First-principles data

| compound | symmetry | case | theory | remark | result |
|---|---|---|---|---|---|
| (100) CoNiSi2 surface | Pmn21 | d_slab = 9.5 Å | vdW-DF-C09 | - | work function 4.60 eV |
| W3MoS8 | Pmm2 | neutral vacancy on the S sublattice (VS) (site 1 of 4), 24-atom cell, μi = μi(pure element) | rev-vdW-DF2 | doubtful: it includes the strain energy of another functional's geometry | formation energy 3.33 eV |